DFT results

Within r²SCAN, crystalline PdRu on HfO2 (remark: a learned potential made the glass) is found to have a work function of the parted electrode of 5.060 eV and a unrelaxed work of separation of 1.173 J/m². largely disordered HfPt on Al2O3, with 2 interfacial O atoms per nm² was studied in r²SCAN (remark: a learned potential made the glass), where its work function of the parted electrode equals 3.776 eV and its unrelaxed work of separation equals 3.801 J/m². largely disordered Be3Mo on Al2O3, with 2 interfacial O atoms per nm² was studied in r²SCAN (remark: a learned potential made the glass), where its work function of the parted electrode equals 4.453 eV and its unrelaxed work of separation equals 3.312 J/m². Within r²SCAN, crystalline Zr3Ti on HfO2, with 2 interfacial O atoms per nm² (remark: a learned potential made the glass) is found to have a work function of the parted electrode of 3.622 eV and a unrelaxed work of separation of 4.025 J/m². largely disordered Cr3Tl on HfO2, with 7 interfacial O atoms per nm² was studied in r²SCAN (remark: a learned potential made the glass), where its work function of the parted electrode equals 4.464 eV. Within r²SCAN, Pt3La on amorphous HfO2 (remark: a learned potential made the glass) is found to have a work function of the parted electrode of 2.952 eV and a unrelaxed work of separation of 2.391 J/m². largely disordered Tl3Ni on HfO2, with 2 interfacial O atoms per nm² was studied in r²SCAN (remark: a learned potential made the glass), where its work function of the parted electrode equals 3.958 eV and its unrelaxed work of separation equals 1.483 J/m². crystalline Cu3W on HfO2, with 4.5 interfacial O atoms per nm² was studied in r²SCAN (remark: a learned potential made the glass), where its work function of the parted electrode equals 5.617 eV and its unrelaxed work of separation equals 2.669 J/m². crystalline Mo3Tc on ZrO2, with 7 interfacial O atoms per nm² was studied in r²SCAN (remark: a learned potential made the glass), where its work function of the parted electrode equals 5.500 eV and its unrelaxed work of separation equals 2.510 J/m². Within r²SCAN, Pb3Nb on amorphous Al2O3 (remark: a learned potential made the glass) is found to have a work function of the parted electrode of 3.855 eV and a unrelaxed work of separation of 0.277 J/m². crystalline Zr3NbN4 on amorphous HfO2 with 4.5 O/nm² between them was studied in r²SCAN (remark: a learned potential made the glass), where its work function of the parted electrode equals 5.585 eV. Within r²SCAN, crystalline Mo3Mg on amorphous ZrO2 with 7 O/nm² between them (remark: a learned potential made the glass) is found to have a work function of the parted electrode of 4.290 eV and a unrelaxed work of separation of 3.422 J/m². crystalline Pd3Nb on amorphous HfO2 with 7 O/nm² between them was studied in r²SCAN (remark: a learned potential made the glass), where its work function of the parted electrode equals 5.589 eV and its unrelaxed work of separation equals 3.832 J/m². Within r²SCAN, Ga3Mo on HfSiO4 (remark: a learned potential made the glass) is found to have a work function of the parted electrode of 4.334 eV and a unrelaxed work of separation of 0.463 J/m². Within r²SCAN, Ir3Nb on Al2O3 (remark: a learned potential made the glass) is found to have a work function of the parted electrode of 4.448 eV and a unrelaxed work of separation of 1.925 J/m². largely disordered HfNi on amorphous HfO2 with 2 O/nm² between them was studied in r²SCAN (remark: a learned potential made the glass), where its work function of the parted electrode equals 3.812 eV and its unrelaxed work of separation equals 4.548 J/m².